HSE06 predicts that the point defect Au_Al in ordered In0.25Al0.75As (space group P-43m) (ordered alloy) has a nearest-neighbour distance dNN of Au (neighbour: As), charge -2 of 2.53 Å and an off-center displacement of Au (charge state -2) of 0.02 Å.
BEEF-vdW + harmonic transition-state theory on rescaled rev-vdW-DF2 geometries and vibrations gives inward diffusion of F at the W(100) surface (1.2 F atoms/nm², from its most stable site on the surface to that up to 2.15 Å deep) (remark: not checked against measurements) a log₁₀ rate constant (s⁻¹) at 200 °C of -63.9, a log₁₀ rate constant (s⁻¹) at 300 °C of -50.7 and a log₁₀ rate constant (s⁻¹) at 400 °C of -41.4.
RPBE on r²SCAN+rVV10 geometries predicts that a shorted capacitor of polar (Pca21) ZrO2 (001) between Hf(0001) electrodes (8 cation planes thick, hcp Hf strained to fit the film, abrupt single-domain model, polarization counted from cubic fluorite) (remark: not checked against measurements) has an internal electric field along the film normal (positive along the polarization) of -0.9 MV/cm.
ωB97M-V//ωB97X-D3(BJ) gives the gas-phase proton-transfer reaction TaF5 + PH3 → Ta(PH2)F4 + HF an Eckart tunneling coefficient of the highest-lying transition state at 100 °C of 1, an Eckart tunneling coefficient of the highest-lying transition state at 200 °C of 1, an Eckart tunneling coefficient of the highest-lying transition state at 300 °C of 1 and an Eckart tunneling coefficient of the highest-lying transition state at 400 °C of 1.
HSE06+D3(BJ) gives an extra hydrogen atom in an interstitial position near the boundary between Al2O3 (amorphous) and WSe2 (monolayer) (interface 2, 0.4 Å deep in monolayer WSe2, binds 1 O when in charge state +1 and 1 Al when in charge state -1) (remark: one site in one model; a metastable level; its depth differs with its charge; this method missed its lab check; includes rebonding) a vertical transition level εv(0 → -1) above the monolayer WSe2 valence band maximum of 1.39 eV, a relaxation energy after the vertical transition from charge 0 to -1 of 0.96 eV and a ΔQ = (Σ mi ΔR_i²)^½ between charge states 0 and -1 of 4.7 amu^½ Å.
LAK on r²SCAN geometries predicts that an In atom (bonded to 6 O; 3.80 Å from the defect) at an O vacancy (charge 0; the missing O was bonded to 4 In; nearest metals In at 1.8 Å, In at 2.0 Å, In at 2.4 Å, In at 2.7 Å and In at 3.6 Å) in In-Ga-Zn oxide (amorphous, 4:1:1 metal atomic ratio) (remark: such values missed their lab check, which had only other elements; a learned potential made the glass; it may ionize in a larger cell) has a ¹¹⁵In quadrupolar coupling constant C_Q of 112 MHz.
PBEsol predicts that the band of the bend of SiH bonded to three Si (8 modes per cell) at the reacting site before the step Si-H* + Mo(NtBu)2(NMe2)2 → Si-Mo(NtBu)2(NMe2)* + HNMe2 on Si(100)-(2×1), with one H on each dimer atom (1.2 nm² cell) has an intensity-weighted band centre (harmonic) of 584 cm^-1.
r²SCAN gives an O atom (bonded to 2 In and 1 Ga; 3.42 Å from the defect) at an O vacancy (charge 0; the missing O was bonded to 2 In and 2 Ga; nearest metals In at 1.8 Å, Ga at 1.8 Å, In at 2.1 Å, Ga at 2.3 Å and Ga at 3.7 Å) in amorphous In-Ga oxide (In:Ga = 2:1) (remark: not checked against measurements; a learned potential made the glass; with the core hole its sign may differ) an initial-state oxygen 1s core-electron binding energy minus its mean value in the film without defects of -0.30 eV and an O 1s BE shift (initial state only, same atom, defective minus pristine) of 0.36 eV.
ωB97M-V/C-PCM//B3LYP-D4 gives the aqueous etch step in which H2O cleaves the Ge-Ge bond of Ge(OH)3-GeH3 (cluster model of Ge) with assistance from H3PO4 (with 3 extra explicit water molecules and 1 M etchant, via an associative route other than the lowest route identified) (remark: this method missed its lab check; ωB97M-V's barriers for Ge and SiGe are far above those from measured etch rates) a free energy of activation ΔG_act (25 °C, max. rise from reactants or any prior minimum) of 170.0 kJ mol⁻¹.
DD-PBE0 on HSE06 geometries predicts that the point defect Pt_Zr in baddeleyite (ZrO2) (charge -3, spin 1/2, about C1 symmetry, nucleus: Pt with 4 O at 2.02 to 2.33 Å and 1 Zr at 2.79 Å, part of the defect and with the most spin) (remark: transition-metal guests' couplings missed their lab check; this charge is never the stable one; much of the isotropic part may be the PAW potential's error; the orbital term is left out, and may be large) has an A_iso(¹⁹⁵Pt) of 1117 MHz.
LAK on r²SCAN geometries gives a Ga atom (bonded to 4 O at 1.80 to 2.02 Å) in In-Ga-Zn oxide (amorphous, 2:3:1 metal atomic ratio) (quenched sample no. 6, free of defects) (remark: such values missed their lab check; a learned potential made the glass) a nuclear quadrupole coupling constant C_Q of ⁷¹Ga of 35.0 MHz.
PBEsol ΔSCF on r²SCAN+rVV10 geometries gives a Hf atom (bonded to 4 N, and to O and F of the surface) of intact adsorbed Hf(NMe2)4 on fluorinated monoclinic HfO2(001), with 7.6 bridging F per nm² (coverage 0.95 per nm²) (remark: its lab check passed, but had no case like this; one of several forms of this termination; the surface is metastable, as it has a lower form; its calibration, in a metal, may not carry over; less sure for a transition metal in a compound) a Hf 4f7/2 binding energy (referenced to the vacuum level of the adsorbate-free surface, calibrated to one measured line) of 21.25 eV.